First-principles data

[optPBE-vdW] In2Pd3As (100) surface [Cmc21], 11.6 Å slab: near-Fermi-level density of states (DOS, window half-width ≈ 0.2 eV) = 0.544 states/eV per atom
[HSE12s] Bi2Y2Ba2S [I4/mmm]: near-Fermi-level density of states (DOS, window half-width ≈ 0.2 eV) = 0.951 states/eV per atom
[HSE] Mo4V (0001) surface [R-3m], 13.4 Å slab: near-Fermi-level density of states (DOS, window half-width ≈ 0.2 eV) = 0.653 states/eV per atom
[GGA-PBEsol] BaPdNiZn [R3m], (11-20) surface, 8.6 Å film: near-Fermi-level density of states (DOS, window half-width ≈ 0.2 eV) = 0.553 states/eV per atom